Calculations on K2LiVF6 [Fm-3m, cubic] with r2SCAN+U yield an EFG tensor eigenvalue V_zz for K of 0.143 ×10²¹ V/m², a K-site field-gradient asymmetry parameter of 0.00, an absolute value of eQV_zz/h at the potassium nucleus of 0.209 MHz, a highest K NQR frequency of 0.104 MHz, an EFG tensor eigenvalue V_zz for Li of 0.00 ×10²¹ V/m² and an EFG tensor eigenvalue V_zz for V of 8.51 ×10²¹ V/m².